Simulation summary

r2SCAN run on Mg2MnO3 in C2/m, #12, Ca substituting for Mg (Ca_Mg), 1 in 8 finished: substitutional energy = 0.25 eV
HSE06 run on Co2B in I4/mcm, Ge substituting for Co, 1 in 16 (remark: doubtful: the cells may be in different spin or electronic states, so their differences needn't come from the stated change) finished: substitutional energy = 0.08 eV
r2SCAN run on FeRh2Se4 in P-1, #2, Cr substituting for Fe (Cr_Fe), 1 in 4 (remark: doubtful) finished: substitutional energy = -0.86 eV
PET-OMat-S (machine-learned potential) run on rock-salt cadmium(II) selenide, Zn substituting for Cd (Zn_Cd), 1 in 16 finished: substitutional energy = 0.18 eV
PET-MAD-S 1.6 (machine-learned potential) run on YGaAl2 in P4/mmm, #123, In substituting for Al (In_Al), 1 in 16 finished: substitutional energy = 0.01 eV
BEEF-vdW run on WMo3P6As2 in Cm, Se substituting for P (site 2 of 6), 1 in 18 (remark: doubtful: it includes the strain energy of another functional's geometry) finished: substitutional energy = 1.27 eV
AM05 run on chalcopyrite AgInSe2 in I-42d, Si substituting for Ag, 1 in 10 (remark: doubtful: it includes the strain energy of another functional's geometry) finished: substitutional energy = 2.10 eV
r2SCAN run on WPt6In in P4/mmm, #123, Sn substituting for In (Sn_In), 1 in 4 finished: substitutional energy = 0.73 eV